crystal & system & functional & remark & result \\
\hline
cleavage of the Co(CO)–H bond in gas-phase CoH(CO) & - & CCSD(T)//ωB97X-D3(BJ) & not checked against measurements & dissociation energy at 0 K 2.96 eV \\
gas-phase dissociative electron attachment e⁻ + WF5(OiPr) → WF4(OiPr) + F⁻ & - & ωB97M-V//ωB97X-D3(BJ) & not checked against measurements & thermochemical threshold at 0 K 1.52 eV \\
clean Co(0001) & ordered monolayer of the carboxylic acid C5H10O2 (R-COOH → RCOO* + ½ H2, R = butyl), 4.76 molecules per nm², 1 per cell & rev-vdW-DF2 & not checked against measurements & SAM formation energy per molecule vs the unfunctionalized surface and gas-phase precursor (negative if exothermic) -1.33 eV; areal reaction energy ΔE/A (uncoated surface and gas as reference, ΔE < 0 favorable) -6.3 eV/nm²; bare-substrate work function 5.23 eV \\
aqueous-phase conversion of [Fe(H$_{2}$O)$_{6}$]³⁺ to [FeBr(H$_{2}$O)$_{5}$]²⁺ by coordination of Br⁻ and loss of H$_{2}$O & - & LC-ωPBE-D3(BJ)/SMD//B3LYP-D4 with no outer waters & the same calculation in ωB97M-V/SMD missed its lab check; the method's mean absolute error on like measurements is 8.8 log units & log10 of the stability constant at 25 °C 12.0 \\